DFT results

Q: What does hybrid DFT (HSE06) give for a neutral missing Al atom in Al2CuYb (C2/m, #12) (supercell of 36 atoms)?
A: The DOS near EF (about ±0.4 eV) is 0.356 states/eV per atom.

Task: estimate the hybrid DFT (HSE06) result for Cl substituting for S (site 1 of 2) in Pb7S3Se4 (C2/m) (1 in 9) (remark: doubtful: the k-mesh, or the interpolation on it, may be too coarse).
Answer: calculated max. energy gap near EF 0.778 eV

Q: What does hybrid DFT (HSE06) give for a vanadium(III) oxyfluoride(001) slab (P4_12_12, #92) (6.1 Å slab)?
A: The CBM depth below vacuum is 3.19 eV.

Q: What does MACE-MPA-0 (machine-learned potential) give for PtPdCo6Ti8 (P2/m, #10) (remark: doubtful)?
A: The enthalpy of mixing ΔH_mix from the R-3m end members Ti4Co3Pt and Ti4Co3Pd is -0.386 meV atom⁻¹.

Task: estimate the MACE-MPA-0 (machine-learned potential) result for a substitutional Cu impurity at the Mg site in AuMgCa4 (F-43m, #216) (1/4 substitution).
Answer: substitution energy 0.43 eV

Q: What does hybrid DFT (HSE06) give for a GaBiSe3(010) slab (P2_1/m, #11) (7.8 Å slab) (remark: doubtful: the cells may differ in a second way, such as a distortion that only some of them made, so their differences needn't come from the stated change)?
A: The CBM depth below vacuum is 3.73 eV.

Q: What does rev-vdW-DF2 give for Hf3SSe3Te2 (Cm, #8)?
A: The V/N is 26.3 Å3/atom.

Q: What does DFT (r2SCAN) give for a CuNiSr2(10-10) slab (P6_3/mmc, #194) (10.8 Å slab)?
A: The surface formation energy is 0.80 J/m².

Task: estimate the HSE12s result for a Pb2HgBr4(001) slab (C2/m, #12) (7.2 Å slab).
Answer: calculated E_gap 2.17 eV

Q: What does DFT (r2SCAN) give for a neutral missing Sr atom (site 2 of 2) in FeSr4SbO8 (Cmmm, #65) (supercell of 28 atoms) (remark: not the ground state)?
A: The mean outward displacement of first-shell atoms from the defect site is 0.123 Å and the max. displacement of host atoms is 0.250 Å.

Q: What does AM05 give for the (100) surface of MgHg4Se5 (I-4m2) (8.7 Å film)?
A: The calculated lowest direct bandgap is 1.070 eV.

Q: What does hybrid DFT (HSE06) give for a (001) film of ZnNaKSe2 (slab thickness of about 8 Å, surface indexed in the ordered cell)?
A: The calculated lowest direct bandgap is 2.880 eV.

Q: What does DFT (LDA) give for a neutral Ba vacancy in BaMgS2O8 (R-3) (48-atom cell, from the pure elements) (remark: doubtful: it includes the strain energy of another functional's geometry)?
A: The E_form is 12.42 eV.

Task: estimate the hybrid DFT (HSE06) result for the (10-11) surface of MgCu6Zn6 (P6/mmm) (11.4 Å film).
Answer: E_vac − EF 4.37 eV

Task: estimate the hybrid DFT (HSE06) result for Pd substituting for Ir in IrSn2 (Fm-3m) (1 in 8).
Answer: DOS near EF (about ±0.4 eV) 0.324 states/eV per atom

Q: What does hybrid DFT (HSE06) give for a silver monochloride(100) slab (P4_2/mnm, #136) (10.6 Å slab)?
A: The calculated lowest direct bandgap is 2.696 eV.
In experiments on bulk AgCl (phase not stated), the smallest direct gap is 5.46 eV (4.2 K, exciton peak plus binding energy, optical absorption).

Task: estimate the DFT (r2SCAN) result for Ge substituting for P in Ga3Al3N4P2 (P-4m2) (1 in 8).
Answer: lattice parameter a 3.393 Å, lattice parameter c 14.17 Å, average distance from the dopant site to its 4 nearest neighbors 2.358 Å and change in cell volume per atom 0.519 %

Q: What does DFT (r2SCAN) give for a HfCu2Se3(110) slab (C2/m, #12) (11.2 Å slab)?
A: The CBM depth below vacuum is 4.45 eV.

Q: What does DFT (r2SCAN) give for a substitutional Pb impurity at the Bi site (site 1 of 2) in RuBi2CaO6 (R3, #146) (1/6 substitution)?
A: The DOS near EF (about ±0.4 eV) is 0.236 states/eV per atom, the DOS spin polarization near EF is -98.41 %, the M_tot per cell is 7 Bohr magnetons and the highest spin magnetic moment among all atomic sites is 1.562 Bohr magnetons.

Q: What does MACE-MPA-0 (machine-learned potential) give for a neutral Sc-on-Al antisite defect in Al4TaSc (F-43m, #216) (24-atom supercell, elemental reference states)?
A: The E_form is 1.03 eV.

Task: estimate the rev-vdW-DF2 result for a sheet of Po3Bi2 (R-3m, #166) (1L).
Answer: electron band mass 0.04 m₀

Task: estimate the DFT-PBEsol result for Ru2Ca2O7 (Imma, #74) (remark: doubtful).
Answer: DOS near EF (about ±0.4 eV) 0.496 states/eV per atom, DOS spin polarization near EF 7.02 % and highest spin magnetic moment among all atomic sites 0.977 Bohr magnetons

Q: What does HISS give for a GaZnFe4(100) slab (C2/m, #12) (10.5 Å slab)?
A: The E_vac − EF is 3.78 eV.

Task: estimate the DFT-PBEsol result for Al substituting for Ga in ZrAuGa2 (P4/mmm) (1 in 16).
Answer: substitution energy -0.07 eV

Task: estimate the PET-OMat-S (machine-learned potential) result for Ta8VCr3Fe4 (P4/mmm).
Answer: formation energy -0.13 eV/atom

Q: What does DFT-PBEsol give for the (11-20) surface of MgSc2Se (R-3m) (9.0 Å film)?
A: The E_vac − EF is 3.24 eV.

Q: What does DFT (r2SCAN) give for ordered Ga0.8Al0.1In0.1As0.2P0.8 (C2, #5)?
A: The reciprocal of the direction-averaged inverse hole effective mass is 0.225 m₀ and the enthalpy of mixing ΔH_mix from the Imm2 end members Ga4AlAsP4 and Ga4InAsP4 is -0.667 meV atom⁻¹.

Q: What does EV93 give for the (10-10) surface of YbAgBi (P63mc) (8.3 Å film)?
A: The E_vac − EF is 3.66 eV.

Q: What does MACE-MPA-0 (machine-learned potential) give for the (100) surface of NaAg2Cl3 (I4/mmm) (7.8 Å film)?
A: The surface formation energy is 0.28 J/m².

Q: What does MS0 give for the (010) surface of RbSnCl3 (Amm2) (19.0 Å film) (remark: doubtful: it includes the strain energy of another functional's geometry)?
A: The surface formation energy is -0.01 J/m².

Task: estimate the HSEsol result for an In2B2As3Sb(010) slab (Cm, #8) (9.3 Å slab).
Answer: calculated E_gap 0.74 eV

Q: What does DFT (r2SCAN) give for the (110) surface of TiVO3 (P21/m) (9.8 Å film) (remark: doubtful)?
A: The magnetic moment is 0.30 μ_B/atom.